First-principles data

When the reaction O-GaMe2* + AcOH → O-GaMe(OAc)* + CH4 (co-reactant's ligand exchange; following O-H* + GaMe3 → O-GaMe2* + CH4; the grafted Ga is bonded to one O and one OH of the surface) on α-cristobalite SiO2(101) with a single-silanol surface concentration of 4.9 × 10¹⁴ cm⁻² (1.63 nm² cell) is calculated with r2SCAN+rVV10, the newly formed Ga–O bond distance in the final state is 2.08 angstrom.